Computed values

Compound & System & Functional & Remark & Transition-state interatomic distance of the Co–O bond made in the reaction [Å] & Transition-state interatomic distance of the Co–C bond broken in the reaction [Å] & Lower-bound estimate of the transition structure's imaginary frequency [1/cm] \\
\hline
hydroxylated α-Al$_2$O$_3$(0001) surface (15.3 bridging OH nm⁻²) & reaction CoCp(CO)2 → Co(C5H5)(CO)* + CO (neutral ligand's displacement), surface supercell of 1.37 nm² & r2SCAN+rVV10 & a structure isn't fully relaxed; its electronic state is in doubt & 2.19 & 2.43 & 132 \\